[PBE+rVV10L] MgInAlO₄ (R3m, #160): hole eff. mass (directional harmonic avg.) = 2.646 m_e
[DFT-r2SCAN] NaLaSn2O6 (Fm-3m), at 2.5 GPa (remark: doubtful): hole eff. mass (directional harmonic avg.) = 1.185 m_e
[DFT-PBE] Lu₂SSe₂ (P6̄m2, #187): hole eff. mass (directional harmonic avg.) = 0.264 m_e
[DFT (LDA)] Sc3GaO6 (R3), on the lattice of In3GaO6: hole eff. mass (directional harmonic avg.) = 1.162 m_e
[DFT-PBEsol] Mg6O5S (P2/m), -0.75% uniaxial strain along [010] (remark: doubtful): hole eff. mass (directional harmonic avg.) = 0.541 m_e
[BLYP] GaAlP₂ (P3m1, #156): hole eff. mass (directional harmonic avg.) = 0.279 m_e
[DFT-PBE] Ge₂CdZnO₄ (Pm, #6) (remark: doubtful): hole eff. mass (directional harmonic avg.) = 1.378 m_e
[DFT-PBE] NaLi₃H₄ (Pmmm, #47), (100) in-plane biaxial strain of -1.5%: hole eff. mass (directional harmonic avg.) = 0.668 m_e, strain energy Es = 1.480 meV/atom, average in-plane normal stress (+ tensile, − compressive) = -1.375 GPa
[rev-vdW-DF2] Na₄H₃F (Pm3̄m, #221), under uniaxial strain of -0.5% in the [110] direction (remark: doubtful): hole eff. mass (directional harmonic avg.) = 1.488 m_e
[BLYP] K2Te3 (Pnma): hole eff. mass (directional harmonic avg.) = 1.248 m_e
[DFT-PBEsol] Rb₂S₃ (dirubidium trisulfide) (Cmc2₁, #36): hole eff. mass (directional harmonic avg.) = 2.589 m_e
[DFT-PBEsol] Al₄InN₅ (R3̄m, #166) (remark: doubtful): hole eff. mass (directional harmonic avg.) = 0.644 m_e
[DFT-PBE] rock-salt rubidium bromide (Fm3̄m, #225), +3% biaxial (110) strain at constant perpendicular cell length: hole eff. mass (directional harmonic avg.) = 1.772 m_e, strain energy Es = 5.875 meV/atom, average in-plane normal stress (+ tensile, − compressive) = 0.711 GPa
[DFT-PBE] Te2P2O9 (Cc): hole eff. mass (directional harmonic avg.) = 2.435 m_e
[DFT (LDA)] HgSbNI₂ (Amm2, #38): hole eff. mass (directional harmonic avg.) = 1.222 m_e
[GLLB-SC] PbCdF4 (P4/mmm) (remark: doubtful): hole eff. mass (directional harmonic avg.) = 2.531 m_e